DFT results

crystal & symmetry & case & theory & remark & result \\
\hline
RbLiSe & P4/nmm & +2.4% uniaxial deformation along [100], cell otherwise fixed & PET-OMat-S+D3(BJ) (machine-learned potential) & - & strain energy Es 1.990 meV atom⁻¹; axial stress under uniaxial loading (tensile positive) 1.031 GPa \\
ThTlAuSe3 & Cmcm & - & MACE-MPA-0 (machine-learned potential) & - & E_form -1.03 eV atom⁻¹ \\
SmSeF & P4/nmm & - & SevenNet-l3i5 (machine-learned potential) & - & E_form -2.91 eV atom⁻¹ \\
hcp Cu & P63/mmc & +4.5% biaxial strain in the (0001) plane, other dimensions held & r²SCAN & without LO-TO splitting & highest optical phonon frequency at Γ 217 cm-1 \\